When Sn_Ga near the a-HfO2/a-InGaZnO4 interface (within non-crystalline InGaZnO4, 1.1 Å from interface no. 1) is calculated with r2SCAN meta-GGA (remark: one site in one model; shallow levels aren't counted; a lower state of another sort isn't counted), the charge state stable throughout the band gap of amorphous InGaZnO4 is 1 e.